dissociation of adsorbed IrCl(CO)3 into adsorbed IrCl(CO)2 and CO on the Al/Ir-terminated IrAl(110) surface bearing 7.8 H atoms per nm², surface cell area 1.02 nm² by rev-vdW-DF2 (remark: this method missed its lab check on clean surfaces' barriers; the layer rearranges into a higher form than its reference, and a lower one may exist; further bonds break past the saddle) => Ea,app (from the gas-phase reactant) -2.59 eV, transition-state energy relative to that on the clean surface, both referenced to the gas phase 0.35 eV
decomposition of surface-bound CH3CH2I to surface-bound CH3CHI and H on Ru(0001) with 2.0 coadsorbed CH2CHCHCH2 per nm², surface cell area 1.02 nm² by rev-vdW-DF2 (remark: this method missed its lab check on clean surfaces' barriers; any barrier to entering the layer is left out; only an estimate, as no saddle converged; further bonds break past the saddle; the top lies below the separated reactants or products) => Ea,app (from the gas-phase reactant) -0.62 eV
the reaction HCOOH* → HCO* + OH* on Rh(111) precovered with 1.9 acac per nm², 1.57 nm² cell, acac: acetylacetonate by optB88-vdW//rev-vdW-DF2 (remark: the same calculation in rev-vdW-DF2 missed its lab check on clean surfaces' barriers; any barrier to entering the layer is left out) => Ea,app (from the gas-phase reactant) -0.52 eV
decomposition of surface-bound MoO2Br2 to surface-bound MoO2Br and Br on Mo(110) with 10.7 coadsorbed CO per nm², surface cell area 1.12 nm² by RPBE//rev-vdW-DF2 (remark: the saddle has no imaginary mode on a rigid slab; any barrier to entering the layer is left out) => Ea,app (from the gas-phase reactant) 2.77 eV
CH3OH* dissociation to CH3O* and H* on the Ir(111) surface with 1.9 preadsorbed EtCp ligands per nm², surface cell area 1.61 nm² by RPBE//rev-vdW-DF2 (remark: any barrier to entering the layer is left out) => Ea,app (from the gas-phase reactant) 1.17 eV
*Co(CO)4 → *Co(CO)3 + *CO on CoAl(110) (Al/Co-terminated, Co precoverage 17.6 nm⁻²), surface cell area 0.91 nm² by rev-vdW-DF2 (remark: this method missed its lab check on clean surfaces' barriers) => Ea,app (from the gas-phase reactant) -4.07 eV
the reaction Ni(dmap)2* → Ni(CH3N(CH3)CH2C(CH3)O)(dmap)* + H* on Al/Ni-terminated NiAl(110) precovered with 4.9 Al(CH3) per nm², 1.64 nm² cell, dmap: 1-dimethylamino-2-propoxide by optB88-vdW//rev-vdW-DF2 (remark: the same calculation in rev-vdW-DF2 missed its lab check on clean surfaces' barriers; the barrier may be too high, as the path starts above the reactants' lowest state; any barrier to entering the layer is left out) => Ea,app (from the gas-phase reactant) -0.18 eV
reaction Co(tmeda)Cl2* → Co(CH3N(CH2)CH2CH2N(CH3)CH3)Cl2* + H* on Co/Si-terminated CoSi(100) precovered with 2.6 N(CH3)2 per nm², 1.56 nm² cell, tmeda: tetramethylethylenediamine by r²SCAN+rVV10//rev-vdW-DF2 (remark: the same calculation in rev-vdW-DF2 missed its lab check on clean surfaces' barriers; the barrier may be far too high, as the path may not begin at the reactant's lowest pose; any barrier to entering the layer is left out; the slab's lower magnetic state isn't used) => Ea,app (from the gas-phase reactant) -0.24 eV